Computed values

Sc at the bcc Mo Σ13 (510)[001] symmetric tilt boundary, one segregated atom for every 0.76 nm² of boundary
functional: r2SCAN meta-GGA
remark: not checked against measurements
E_seg^FS (substitutional site in bulk Mo → most stable site on either fracture surface, negative = bound): -1.80 eV